First-principles data

compound & space group & system & theory & remark & ²⁹Si Fermi contact term [MHz] & ²⁹Si dipolar hyperfine coupling T (A∥ = a_iso + 2T) [MHz] \\
\hline
diamond cubic Si & Fd-3m & Re on Si's site, charge 0, spin 1/2, about D2d symmetry, nucleus: Si with 3 Si at 2.36 to 2.37 Å and 1 Re at 2.37 Å, 2.37 Å from the atom with the most spin, mean of 4 alike & DD-PBE0 on HSE06 geometries & a mean over unlike nuclei or directions; the isotropic part lacks core polarization & 28.8 & 0.76 \\